compound; symmetry; system; theory; remark; result
gas-phase dissociative electron attachment e⁻ + AsMe2(NHMe) → AsMe2⁻ + NHMe; -; -; B2GP-PLYP-D3(BJ)//ωB97X-D3(BJ); not checked against measurements; 0 K thermochemical threshold energy 2.05 eV
Si(CH3)3(N(C(CH3)(NCH3))(CH3)) in the adsorbed state on the (0001) face of Co; -; -; rev-vdW-DF2; -; "change in zero-point energy upon adsorption 0.01 eV; net QTAIM charge on the adsorbate -0.36 e; ΔWF on adsorption, 1.33 nm² per adsorbate -1.38 eV; highest harmonic vibrational frequency of the adsorbate 3044 1/cm"
2H-MoSe2; P63/mmc; Zr on Mo's site; HSE; a lower state may be missing; max. stable charge state q 0.00 e
*SiI3 → *SiI2 + *I over Cu(111); -; -; r2SCAN+rVV10//rev-vdW-DF2; "the same calculation in rev-vdW-DF2 missed its lab check; the path may rise further; only an estimate, as no saddle converged; further bonds break past the saddle"; activation energy from the adsorbed reactant 0.00 eV
gas-phase reaction between MoO2I2 and SiH4 yielding the addition product MoO(SiH3)(OH)I2; -; -; ωB97X-D3(BJ); -; "first reactant's Hirshfeld charge on molybdenum 0.75 e; length of the hydrogen–silicon bond that reacts in the second reactant 1.48 Å; H-Si Mayer BO (reacting bond, reactant 2) 0.96"
gas-phase reaction InH2(NH2) → InH2 + NH2; -; -; PBE0-D3(BJ); -; "In-N bond distance to the departing ligand in the reactant complex 2.009 Å; Wiberg-Mayer bond order to the leaving group (total) 1.03; relaxed force constant of the bond that breaks 306 N/m; sum of Bader atomic charges over the leaving ligand in the reactant -0.56 e; electronic dissociation energy with fragments kept at their geometries in the reactant 337 kJ/mol"
the reaction tmeda* → CH3N(CH3)CH2CHN(CH3)CH3* + H* on Si-terminated NiSi2(111); -; tmeda: tetramethylethylenediamine; rev-vdW-DF2; "this method missed its lab check; the barrier may be too low, as DFT didn't follow the whole path"; "activation energy from the adsorbed reactant 1.57 eV; transition-state level on the energy profile, with the gas-phase reactant as zero 0.05 eV"
diamond-cubic Ge; -; substitutional Re, spin magnetic moments of 1 and 0 μB in charge states 0 and -1, respectively; DD-r2SCAN; such values missed their lab check; emission FWHM at 0 K for electron capture in charge state 0 0.07 eV
amorphous InGaZnO4 of low density (4.75 g/cm³); -; O atom (bonded to 1 In, 1 Ga and 2 Zn at 1.97 to 2.23 Å), defect-free, quenched sample 5; LAK on r2SCAN geometries; "such values missed their lab check; a learned potential made the glass"; oxygen-17 quadrupolar coupling C_Q -1.93 MHz
bare Ir(111); -; reaction BH3 → BH2* + H* (dissociative adsorption), 1.02 nm² cell; RPBE//r2SCAN+rVV10; "not checked against measurements; other bonds change too"; energy change on going from the separated reactants to the product -2.39 eV
a-Al2O3 with an OH site density of 7.2 sites/nm²; -; "reaction [C6H5S]* + Mo(CO)6 → [C6H5S]Mo(CO)5* + CO at a full inhibitor layer of benzenethiol (bound by PhSH + OH* → C6H5S* + H2O; 2.7 per nm²), less one molecule per cell,, 1.11 nm² slab cell, gas phase at 10 Pa"; transition-state theory on rev-vdW-DF2//r2SCAN+rVV10; "not checked against measurements; one patch of a glass that a learned potential made; the slab has a lower form; with estimated vibrations"; "log10 of the net rate per site in s⁻¹ at 150 °C, for this reaction in the absence of competing ones -7.1; log10 of the net rate per site in s⁻¹ at 250 °C, for this reaction in the absence of competing ones -5.9; log10 of the net rate per site in s⁻¹ at 350 °C, for this reaction in the absence of competing ones -5.0"
amorphous Ga2O3; -; Ga atom (bonded to 6 O at 1.90 to 2.14 Å), quenched sample no. 4, free of defects; LAK on r2SCAN geometries; "such values missed their lab check; a learned potential made the glass"; gallium-71 quadrupolar coupling C_Q -15.4 MHz
amorphous In-Ga oxide (In:Ga = 3:1); -; "O atom (neighbours In at 2.12 Å (which has 5 O), In at 2.15 Å (6 O), In at 2.31 Å (5 O), In at 2.33 Å (5 O); 2.76 Å from the defect) at an O vacancy holding one H (charge +1; as H on metal; the missing O was bonded to 3 In and 1 Ga; nearest metals In at 2.0 Å, In at 2.2 Å, In at 2.3 Å, Ga at 2.9 Å and In at 3.7 Å)"; LAK ΔSCF on r2SCAN geometries; "not checked against measurements; a learned potential made the glass; without the cell's charged background, about 0.2 eV higher per unit of positive charge"; core-electron binding energy shift ΔCEBE of O 1s from the O mean in the defect-free film -0.12 eV
Ru(0001) (clean surface); -; "C atom (bonded to 3 H and C; one of 3 alike) of intact adsorbed (2,4-dimethylpentadienyl)(ethylcyclopentadienyl)ruthenium, coverage = 0.99/nm2"; r2SCAN ΔSCF on r2SCAN+rVV10 geometries; "its lab check passed, but had no case like this; partly dissociated, with a bond stretched by over 18%"; C 1s binding energy (referenced to the Fermi level, calibrated to one measured line) 285.04 eV
Ti–Bi pair (neutral atoms, isolated); -; for the lowest-energy unrestricted determinant found; scalar-relativistic PBE0; unlike r2SCAN's; N_α − N_β at R = 2 Å 1
atomic N adsorbed on bare β-Mo2N(001); -; adsorbate loading of 0.69 per nm²; r2SCAN+rVV10; the surface is metastable, as it has a lower form; d_min(N_ads-Mo_surf) 2.11 Å
(Ca, Ta)-codoped w-GaN with Ca on 16.7% and Ta on 8.33% of cation sites; -; zero pressure, one Ga36Ca8Ta4N48 SQS; GGA-PBEsol; not checked against measurements; "lattice parameter a 3.304 Å; c 5.283 Å"
a-Ta2O5; -; one Ar atom, at rest in the lowest-energy site of one cell, centered 2.59 Å from the nearest atom of the pristine glass, shortest contact Ar–O 2.76 Å; r2SCAN+rVV10; a learned potential made the glass; "harmonic wavenumber ν̃ of the highest-frequency guest mode in a rigid glass matrix 190 1/cm; ω_harm of the guest (2nd highest mode, fixed host) 120 1/cm; 3rd highest harmonic frequency of the guest (host atoms fixed) 100 1/cm"
V2GaC MAX phase; -; -; r2SCAN + Boltzmann transport with electron-phonon scattering; this method missed its lab check on Hall coefficients for a constant mean free path; "low-field Hall coefficient R_0 for H ∥ a at T = 295 K -3.49 ×10⁻¹⁰ m³/C; initial slope dρ_H/dB of the ordinary Hall resistivity at 295 K for B ∥ c (negative if electron-like) 0.250 ×10⁻¹⁰ m³/C; ordinary R_H at 295 K (low-field limit, directional average, negative if electron-like) -2.25 ×10⁻¹⁰ m³/C; μ_Hall (295 K, e-ph scattering only, from direction-averaged quantities) 10 cm2/V·s"
aqueous cleavage of the B-O bond of [B(OH)F2-OSiH3]⁻ (a cluster model of borosilicate glass) by acid hydrolysis with H3O⁺; -; 1 M etchant, +3 explicit H2O, dissociative route; ωB97M-V/SMD//B3LYP-D4; this method missed its lab check; "electronic energy of the pre-reaction complex with respect to the separated reactants -66.1 kJ/mol; electronic energy of the first transition state relative to the separated reactants (B-O breaks) -9.4 kJ/mol; electronic energy of the intermediate relative to the separated reactants (with the bond broken and nothing in its place) -12.4 kJ/mol; electronic energy of the exit-channel complex relative to the separated-reactant asymptote -51.5 kJ/mol"
amorphous SiO2 with 4.1 OH per nm²; -; "reaction O-H* + HfCp(NMe2)3 → O-Hf(C5H5)(NMe2)2* + HNMe2 (HfCp(NMe2)3 = (cyclopentadienyl)tris(dimethylamido)hafnium) at a full inhibitor layer of methanesulfonic acid (bound by MeSO3H + OH* → CH3SO3* + H2O; 3.4 per nm²), less one molecule per cell,, 1.45 nm² cell"; ωB97M-V//r2SCAN+rVV10; "not checked against measurements; one patch of a glass that a learned potential made; the slab has a lower form"; reaction energy to the fully separated products, referenced to the separated reactants -0.75 eV
B at the coincidence interface of Ir(111) with Si-terminated 3C-SiC(111); -; one solute atom per 0.77 nm², matched at 4:3 surface cells, rotated by 30°, SiC strained by 1.9% and 1.9%; r²SCAN; "this method missed its lab check; an idealized interface, with no sites tried inside the SiC; the conductor would break within itself first"; "solute-induced change in the work of separation per solute atom in the Rice-Wang model, solute on the Ir side after fracture (negative = embrittling) -0.19 eV; change in work of separation per unit area (solute on the Ir fracture surface) -0.04 J m⁻²"
SiF3/Rh(111) adsorption system; -; -; RPBE//rev-vdW-DF2; the same calculation in rev-vdW-DF2 missed its lab check; E_form (ref. HF(g), SiH4(g), H2(g)) -4.07 eV
amorphous In-Ga-Zn oxide (In:Ga:Zn = 5:1:6); -; "In atom (neighbours O at 2.18, 2.19, 2.21, 2.24 and 2.26 Å; nearest metal Zn at 3.16 Å; 4.48 Å from the defect) at interstitial H (charge 0; as H on metal; nearest metals Zn at 1.8 Å, Zn at 1.8 Å, Zn at 1.8 Å, In at 2.9 Å and Zn at 3.3 Å)"; HSE06 on r2SCAN geometries; "a learned potential made the glass; the structure isn't a minimum in HSE06; this form is never the stable one in HSE06"; "s-channel spin population in the atom's projector augmented-wave sphere -0.003 electrons; atomic p spin population (PAW sphere) 0.000 electrons; l = 2 spin population in the atom's PAW augmentation sphere 0.001 electrons"